{"compound": "the gas-phase dissociative electron attachment e⁻ + MoCl2(OH) → MoCl(OH)⁻ + Cl", "method": "CCSD(T)//ωB97X-D3(BJ)", "remark": "not checked against measurements", "thermochemical threshold at 0 K [eV]": 2.57}